At the HSE06 (relaxed in HSE06) level, an O vacancy capturing one H in amorphous In-Sc-O (In:Sc = 5:1) (site-averaged, Fermi level at the conduction band minimum (n-type limit), ½O2 and ½H2 references) (remark: a learned potential made the glass; not checked against measurements; some of its traps are shallow in r2SCAN, and may ionise in a larger cell; at some sites another trap is over 1 eV lower) shows an energy required to form the defect in charge state -1 of 4.81 eV.

According to optB88-vdW//rev-vdW-DF2, Hf(NH2)I3 adsorbed on HfN(100) exposing both Hf and N atoms (remark: the same calculation in rev-vdW-DF2 missed its lab check) has a formation energy referenced to solid Hf and gas-phase HI, NH3 and H2 of -9.54 eV.

According to HISS, an O vacancy near the interface of orthorhombic HfO2(100) on amorphous Al2O3 (0.1 Å into the amorphous Al2O3 from interface 2, at a site bonded to 2 Al + 2 Hf, Fermi level at the VBM of orthorhombic HfO2, against O2 molecules) (remark: one site in one model; a lower structure may be missing; not checked against measurements) has a formation energy of the +2 charge state of -3.66 eV.

According to optB88-vdW//rev-vdW-DF2, CH3O/Rh(211) with 1.7 EtCp nm⁻² preadsorbed (lateral cell area: 1.78 nm²) (remark: the same calculation in rev-vdW-DF2 missed its lab check on clean surfaces) has a reaction energy to form it from the gases CH4, H2O and H2 of 0.30 eV.

At the rev-vdW-DF2 level, SiClOCH3(ads) on HfSi(210) (Si-term., b < c < a) (remark: this method missed its lab check) shows a formation energy relative to CH4(g), H2O(g), SiH4(g), HCl(g) and H2(g) of -1.75 eV.

According to HISS, near-interface N_O in an a-HfO2/a-InGa3Zn2O8 stack (1.5 Å into the amorphous InGa3Zn2O8 from interface 1, at a site bonded to 2 Ga + 1 Hf, Fermi level at the VBM of amorphous InGa3Zn2O8, against N2 molecules and O2 molecules) (remark: one site in one model; includes a wider rearrangement of the stack; not converged with the cell's size; an unsure charge correction; not checked against measurements) has a formation energy of the +2 charge state of -2.56 eV.

According to HISS, interstitial H near the interface of Al2O3 on In0.5Ga0.5As(110) (6.0 Å into the amorphous Al2O3 from interface 2, the lower (110) face of In0.5Ga0.5As against Al2O3, bonded to 1 O at charge +1, bonded to 2 Al at charge -1, Fermi level at the VBM of In0.5Ga0.5As, against H2 molecules) (remark: one site in one model; not checked against measurements) has a formation energy of the +1 charge state of 0.00 eV.

At the HSE06 hybrid DFT level, interstitial H near the interface of amorphous Al2O3 on ZnO(11-20) (1.8 Å into the amorphous Al2O3 from interface 1, bonded to 1 O at charge +1, bonded to 1 Al at charge -1, Fermi level at the VBM of ZnO, against H2 molecules) (remark: one site in one model; not converged with the cell's size; not checked against measurements) shows a formation energy of the +1 charge state of -3.14 eV.

At the rev-vdW-DF2 level, TaBr adsorbed on Al-terminated Al3Ta(110) with 6.5 × 10¹⁴ atoms/cm² of predeposited Al (lateral cell area: 1.4 nm²) (remark: this method missed its lab check on clean surfaces) shows a formation energy E_f with respect to solid tantalum and gaseous HBr and H2 of -0.80 eV and a coverage-induced change in adsorption energy from the clean surface (positive if weaker) of -0.56 eV.

At the r2SCAN+rVV10//rev-vdW-DF2 level, SiH3SiHSiH3 adsorbed on Si-terminated PtSi(011) (axes b < a < c) precovered with 3.8 CH2CHCH2 per nm² (lateral cell area: 1.58 nm²) (remark: the same calculation in rev-vdW-DF2 missed its lab check on clean surfaces) shows a ΔE_form (ref. SiH4(g) and H2(g)) of -0.58 eV and a coverage-induced change in adsorption energy from the clean surface (positive if weaker) of 0.71 eV.

At the optB88-vdW//rev-vdW-DF2 level, the I-precovered (5.6 atoms/nm²) Si termination of tetragonal WSi2(112) with one H adatom added (lateral cell area: 1.24 nm²) (remark: the same calculation in rev-vdW-DF2 missed its lab check on clean surfaces; the surface itself rearranges; the layer has a lower arrangement that the search missed; may include a further rebuilding of the surface) shows a formation energy referenced to gas-phase H2 of -0.19 eV and a coverage-induced change in adsorption energy from the clean surface (positive if weaker) of 0.39 eV.

At the rev-vdW-DF2 level, TiI adsorbed on Al-terminated Al3Ti(110) precovered with 10.7 C per nm² (1.4 nm² cell) (remark: this method missed its lab check on clean surfaces; the surface itself rearranges; the layer has a lower arrangement that the search missed; may include a further rebuilding of the surface) shows a formation energy E_f with respect to solid titanium and gaseous HI and H2 of -3.80 eV.

At the RPBE//rev-vdW-DF2 level, the CH2CH2I adsorbate on Ru(0001) precovered with acetylacetonate (acac) at an areal density of 2.5 nm⁻² (1.59 nm² cell, acac: acetylacetonate) (remark: the same calculation in rev-vdW-DF2 missed its lab check on clean surfaces; an adsorbed state may be short-lived) shows a reaction energy to form it from the gases CH4, HI and H2 of 2.58 eV.

According to optB88-vdW//rev-vdW-DF2, SiHSiH adsorbed on the Ir(100) surface (remark: the same calculation in rev-vdW-DF2 missed its lab check; some starts fell apart, so it may be short-lived) has a ΔE_form (ref. SiH4(g) and H2(g)) of -3.31 eV.

According to r2SCAN+rVV10//rev-vdW-DF2, SiH2Cl on iPr-amd-precovered Ni/Si-terminated NiSi(111) (1.3 iPr-amd/nm²) (1.54 nm² cell, iPr-amd: N,N'-diisopropylacetamidinate) (remark: the same calculation in rev-vdW-DF2 missed its lab check on clean surfaces) has a reaction energy to form it from the gases SiH4, HCl and H2 of -1.83 eV.

According to HSE06 hybrid DFT, oxygen interstitial near the heterointerface of an amorphous La2O3 film on amorphous SiO2 (4.8 Å into the amorphous SiO2 from interface 2, bonded to 1 O + 1 Si at charge 0, bonded to 2 Si at charge -2, Fermi level at the VBM of amorphous La2O3, against O2 molecules) (remark: one site in one model; not checked against measurements) has a formation energy of the 0 charge state of 1.46 eV and a formation energy of the -1 charge state of 3.19 eV.

According to r2SCAN+rVV10//rev-vdW-DF2, CH2OH adsorbed on Mo(321) precovered with 1.8 acac per nm² (1.67 nm² cell, acac: acetylacetonate) (remark: the same calculation in rev-vdW-DF2 missed its lab check on clean surfaces; the layer has a lower arrangement that the search missed) has a reaction energy to form it from the gases CH4, H2O and H2 of 0.31 eV.

At the optB88-vdW//rev-vdW-DF2 level, SiH3SiH2 adsorbed on Ti5Si3(0001) exposing both Si and Ti atoms (remark: the same calculation in rev-vdW-DF2 missed its lab check; the program warned about an electronic state) shows a ΔE_form (ref. SiH4(g) and H2(g)) of -2.35 eV.

At the rev-vdW-DF2 level, CHCC adspecies on the Al termination of NiAl(100) (remark: this method missed its lab check) shows a ΔE_form (ref. CH4(g) and H2(g)) of 3.58 eV.

At the RPBE//rev-vdW-DF2 level, Cu(P(CH3)3)Cp adsorbed on Al/Cu-terminated θ-CuAl2(101) (remark: the same calculation in rev-vdW-DF2 missed its lab check; a bond is so stretched that an adsorbate may be little more than its pieces; some starts fell apart, so it may be short-lived) shows a formation energy (against Cu(P(CH3)3)Cp(g)) of -0.32 eV and a formation energy referenced to solid Cu and gas-phase CH4, PH3 and H2 of 8.27 eV.

According to HISS, carbon in place of silicon close to where SiO2 meets the polar surfaces of the 4H polytype of SiC (4.9 Å into the amorphous SiO2 from interface 1, the Si face, (0001), of 4H-SiC against SiO2, at a site bonded to 4 O, Fermi level at the VBM of 4H-SiC, against graphite and Si) (remark: one site in one model; not checked against measurements) has a formation energy of the 0 charge state of 7.36 eV.

At the HISS level, an O vacancy holding one H in amorphous In-Si-Zn oxide (In:Si:Zn = 3:1:2) (mean over sites, Fermi level at the conduction band minimum, against ½O2 and ½H2) (remark: a learned potential made the glass; not checked against measurements) shows an energy required to form the defect in charge state +1 of 3.52 eV.

At the HISS level, a Si vacancy near the interface of Si4O5N2 on Si(001) (2.1 Å into the Si from interface 1, at a site bonded to 4 Si, Fermi level at the VBM of Si, against Si) (remark: one site in one model; not checked against measurements) shows a formation energy of the +2 charge state of 3.55 eV, a formation energy of the +1 charge state of 3.50 eV, a formation energy of the -1 charge state of 5.11 eV and a formation energy of the -2 charge state of 6.95 eV.

According to HSE06 hybrid DFT, amorphous indium gallium zinc oxide (In:Ga:Zn = 1:1:2 in atomic ratio) with interstitial oxygen (where the defect of charge 0 is a peroxide species, first O coordinated to Ga at 1.93 Å and Zn at 2.04 Å, second to Ga at 1.89 Å and Zn at 1.97 Å, E_F at the bottom of the conduction band, with respect to 1/2 O2) (remark: a learned potential made the glass; not checked against measurements, and a related check on crystals missed; one site in one model; includes a lasting rearrangement of the glass) has an energy required to form the defect in charge state 0 of 1.04 eV.

At the r2SCAN+rVV10//rev-vdW-DF2 level, SiH2I adsorbed on Si-terminated C54-TiSi2(111) precovered with 8.8 Si per nm² (1.36 nm² cell) (remark: the same calculation in rev-vdW-DF2 missed its lab check on clean surfaces) shows a reaction energy to form it from the gases SiH4, HI and H2 of -1.51 eV and a coverage-induced change in adsorption energy from the clean surface (positive if weaker) of -0.04 eV.

At the r2SCAN meta-GGA level, H interstitial close to the Si(001)/HfO2 interface (0.7 Å into the amorphous HfO2 from interface 1, the upper (001) face of Si against HfO2, bonded to 1 O at charge +1, bonded to 1 Hf + 1 Si at charge -1, Fermi level at the VBM of Si, against H2 molecules) (remark: one site in one model; its rebonding leaves an atom further out short of a bond; not checked against measurements) shows a formation energy of the 0 charge state of 1.53 eV.

According to r2SCAN+rVV10//rev-vdW-DF2, SiH2CH3 adsorbed on Ru/Si-terminated CsCl-type RuSi(110) precovered with 6.2 CO per nm² (lateral cell area: 0.97 nm²) (remark: the same calculation in rev-vdW-DF2 missed its lab check on clean surfaces) has a reaction energy to form it from the gases CH4, SiH4 and H2 of -1.09 eV and a coverage-induced change in adsorption energy from the clean surface (positive if weaker) of 0.16 eV.

At the r2SCAN+rVV10//rev-vdW-DF2 level, Mo(CH3C(CH2)(CH3)N)((CH3)3CN)(N(CH3)2)2 adsorbed on Si-terminated Mo5Si3(110) (remark: the same calculation in rev-vdW-DF2 missed its lab check) shows a formation energy referenced to solid Mo and gas-phase CH4, NH3 and H2 of 9.54 eV.

According to r2SCAN meta-GGA, interstitial O near the interface of Hf0.5Zr0.5O2/SiO2 on Si(001) (4.6 Å into the amorphous Hf0.5Zr0.5O2 from interface 3, the second interface of SiO2 with Hf0.5Zr0.5O2, bonded to 1 Hf + 2 Zr at charge -2, Fermi level at the VBM of Si, against O2 molecules) (remark: one site in one model; not converged with the cell's size; not checked against measurements) has a formation energy of the -2 charge state of -3.48 eV.

According to HISS, a Ga vacancy near the interface of SiO2 on the polar faces of Al0.25Ga0.75N (5.8 Å into the Al0.25Ga0.75N from interface 1, the metal face, (0001), of Al0.25Ga0.75N against SiO2, at a site bonded to 4 N, Fermi level at the VBM of Al0.25Ga0.75N, against α-Ga) (remark: one site in one model; a hybrid's energy for a metal is a doubtful reference; not checked against measurements) has a formation energy of the 0 charge state of 7.89 eV and a formation energy of the -1 charge state of 9.81 eV.

At the rev-vdW-DF2 level, Al(C2H5)(dmap) adsorbed on Al-terminated Ni2Al3(10-11) (dmap: 1-dimethylamino-2-propoxide) (remark: this method missed its lab check) shows a formation energy w.r.t. Al(s) + CH4(g) + H2O(g) + NH3(g) + H2(g) of 2.74 eV.

At the HISS level, an N vacancy in the near-interface region of Si3N4 on polar-face GaN (0.8 Å into the GaN from interface 2, the N face, (000-1), of GaN against Si3N4, at a site bonded to 3 Ga + 1 Si, Fermi level at the VBM of GaN, against N2 molecules) (remark: one site in one model; not converged with the cell's size; not checked against measurements) shows a formation energy of the -1 charge state of 6.99 eV, a formation energy of the -2 charge state of 10.58 eV and a formation energy of the -3 charge state of 14.33 eV.